First-principles data

crystal & case & method & remark & vacuum-level difference ΔE_vac between the two sides (absolute value) [eV] \\
\hline
freestanding ZrO2 membrane with (100) faces and 6 cation layers, derived from the monoclinic P21/c polymorph & substitutional NH on O sites, 2 per side per 28 Å² cell & PBEsol on r2SCAN+rVV10 geometries & not checked against measurements; sensitive to the arrangement of H & 0.00 \\
unsupported 6-cation-layer Hf0.5Zr0.5O2 (001) slab cleaved from the antipolar Pbca phase & orientation given in the axes of a 10.0 × 5.2 × 5.1 Å cell, Hf planes alternating with Zr planes, 5 H2O per surface, in-plane cell area 53 Å² & LDA on r2SCAN+rVV10 geometries & not checked against measurements; some molecules are loosely bound and turn easily; sensitive to the arrangement of H & 0.01 \\